Simulation summary

Task: estimate the HSE06+D3(BJ) result for a Si_As center in AsS2Sb2 (C2/m, monoclinic) (substituted fraction x = 1/6) (remark: doubtful: it includes the strain energy of another functional's geometry).
Answer: substitution energy E_sub 1.13 eV

Task: estimate the PBEsol result for Mg3SSe3Sn (Cm, monoclinic).
Answer: average volume per atom 21.2 Å³ per atom

Task: estimate the vdW-DF-C09 result for N substituting for O in Sc2Ti2Sn2O (I4/mmm) (1 in 5).
Answer: near-Fermi-level density of states (DOS, window half-width ≈ 0.4 eV) 0.839 states/eV per atom

Q: What does PBEsol give for a Mg_Ti center (site 1 of 3) in Co3Ti5 (P4/mmm, tetragonal) (substituted fraction x = 1/20)?
A: The cell parameter a is 2.956 angstrom, the c is 12.34 angstrom, the average nearest-neighbor distance at the 8-coordinate dopant site is 2.591 angstrom and the relative change in mean atomic volume is -0.099 %.